DFT results

With HISS, we obtain for Y5SnSe4 [No. 87] a theoretical bandgap of 0.00 eV.
With r²SCAN+D3(BJ), we obtain for the neutral As vacancy (site 4 of 7) in Ga8As7Sb [No. 6] (periodic cell with 32 atoms) a theoretical occupied-unoccupied gap of 0.000 eV.
With WC, we obtain for a Cd atom occupying a Mo lattice site in Mg2Mo3O8 [No. 186] (1 in every 6 substituted) (remark: doubtful: it includes the strain energy of another functional's geometry) a substitution energy of 3.59 eV.
With HSE06, we obtain for a Cd atom occupying an Al lattice site in AlSnO3 [No. 162] (1 in every 6 substituted) (remark: doubtful: it includes the strain energy of another functional's geometry) a substitution energy of 8.95 eV.
Calculations on a Zn atom occupying an Au lattice site in CsRb2Au3As2 [No. 166] (1 in every 12 substituted) with GAM (remark: doubtful) yield a substitution energy of 1.08 eV.
With PBEsol, we obtain for the (11-20) surface of Cr2SbTe6 [P-31m] (10.5 Å film) (remark: not the ground state) a net magnetic moment μ of 0.46 μB/atom.
Calculations on SrCo2Zn3 [P6/mmm] with PBEsol yield a maximum atom-resolved spin moment of 0.875 Bohr magnetons.
Calculations on PbGeN6Br2 [No. 6] with SevenNet-l3i5 (machine-learned potential) yield a frequency of the highest optical mode at Γ in the computed cell of 2215 cm^-1.
With r²SCAN+D3(BJ), we obtain for a Fe atom occupying a Ga lattice site (site 3 of 3) in InGa3Al4Se8 [No. 156] (1 in every 9 substituted) a unit-cell parameter a of 3.788 Å, a c of 32.41 Å, an average of the 4 shortest interatomic distances from the doping site of 2.405 Å and a change in cell volume per atom of -0.318 %.
With r2SCAN, we obtain for the neutral Ni vacancy in Fe2PtNi [No. 139] (periodic cell with 32 atoms) a density of electronic states g(E) within roughly 0.4 eV on either side of the Fermi level of 0.596 states/eV per atom, a spin polarization near the Fermi level of -57.01 %, a cell spin magnetic moment of 56.55 Bohr magnetons and a maximum atom-resolved spin moment of 3.169 Bohr magnetons.
Calculations on the Sr2AsI(11-20) surface [No. 166] (13.7 Å slab) with r2SCAN yield an ionization potential of 3.56 eV.
With PBEsol, we obtain for Ag3Pt2Cu3 [C2/m] a cell volume per atom of 14.4 Å^3/atom.